First-principles data

* reaction Ni(CH2CHCH2)(Cp)* → Ni(CH2CHCH)(Cp)* + H* on Ni/Si-terminated NiSi(111) precovered with 2.6 Si per nm², lateral cell area: 1.16 nm²: rev-vdW-DF2 (remark: this method missed its lab check on clean surfaces' barriers) activation barrier from the adsorbed reactant 1.01 eV, energy of the transition state relative to the gas-phase reactant -0.69 eV
* Al–Cl bond cleavage in Al(N(CH3)2)3Cl* to give Al(N(CH3)2)3* and Cl* on the Al-terminated (100) surface of RuAl: r²SCAN+rVV10//rev-vdW-DF2 (remark: the same calculation in rev-vdW-DF2 missed its lab check) activation barrier from the adsorbed reactant 1.01 eV
* breakdown of CHCHCCHCH already adsorbed on Co/Si-terminated CoSi2(110) into CHCHCCH* and CH*: r²SCAN+rVV10//rev-vdW-DF2 (remark: the same calculation in rev-vdW-DF2 missed its lab check) activation barrier from the adsorbed reactant 1.93 eV
* the reaction HMe-amd* → Me-amd* + H* on Ni(111), HMe-amd: N,N'-dimethylacetamidine, Me-amd: N,N'-dimethylacetamidinate: r²SCAN+rVV10//rev-vdW-DF2 (remark: the same calculation in rev-vdW-DF2 missed its lab check) activation barrier from the adsorbed reactant 0.62 eV, energy of the transition state relative to the gas-phase reactant -1.26 eV
* cleavage of hydrogen from surface-bound CH4, with CH3 and H both staying adsorbed, on Al3Ta(110) terminated by aluminum: rev-vdW-DF2 (remark: this method missed its lab check) activation barrier from the adsorbed reactant 1.68 eV, energy of the transition state relative to the gas-phase reactant 1.54 eV
* reaction Cu(hfac)(vtms)* → Cu(vtms)* + hfac* on Al-terminated θ-CuAl2(001) precovered with 21.9 Cu per nm², 1.83 nm² cell, hfac: hexafluoroacetylacetonate, vtms: vinyltrimethylsilane, SiC5H12: RPBE//rev-vdW-DF2 (remark: the surface itself rearranges; the layer rearranges into a lower form than its reference; it may split as it lands; the saddle has no imaginary mode on a rigid slab; counts from the reactant's rearranged layer; the layer is metastable; the reactant is unbound in this method, so this means little; the top lies below the separated reactants or products) activation barrier from the adsorbed reactant -0.05 eV
* the reaction cyclo[C(CHCH)CCCHCHCH]* → cyclo[C(CHC)CCCHCHCH]* + H* on Mo(321): RPBE//rev-vdW-DF2 activation barrier from the adsorbed reactant 0.47 eV
* elementary step NH3* → NH2* + H* on F-covered Ir(111) with 13.6 preadsorbed F atoms per nm², lateral cell area: 1.03 nm²: rev-vdW-DF2 (remark: this method missed its lab check on clean surfaces' barriers) activation barrier from the adsorbed reactant 2.23 eV, reverse activation barrier from the separately adsorbed products 0.86 eV, energy of the transition state less that on the clean surface, both relative to the gas -0.85 eV
* cleavage of hydrogen from surface-bound CHNH2, with CHNH and H both staying adsorbed, on NiSi2(111) terminated by silicon: r²SCAN+rVV10//rev-vdW-DF2 (remark: the same calculation in rev-vdW-DF2 missed its lab check) activation barrier from the adsorbed reactant 0.78 eV
* surface reaction TaF(ads) → Ta(ads) + F(ads) on Si-terminated TaSi2(10-12): r²SCAN+rVV10//rev-vdW-DF2 (remark: the same calculation in rev-vdW-DF2 missed its lab check; the top lies below the separated reactants or products) activation barrier from the adsorbed reactant 1.33 eV
* the reaction SiO* → O* + Si* on Si-terminated Mo5Si3(110): r²SCAN+rVV10//rev-vdW-DF2 (remark: the same calculation in rev-vdW-DF2 missed its lab check) activation barrier from the adsorbed reactant 0.44 eV, energy of the transition state relative to the gas-phase reactant -2.18 eV
* decomposition of surface-bound RhCl(PF3)2 to surface-bound Rh(PF3)2 and Cl on Rh(111) already carrying 6.4 Cl adatoms per nm², lateral cell area: 1.57 nm²: rev-vdW-DF2 (remark: this method missed its lab check on clean surfaces' barriers) activation barrier from the adsorbed reactant 0.44 eV, energy of the transition state less that on the clean surface, both relative to the gas 1.78 eV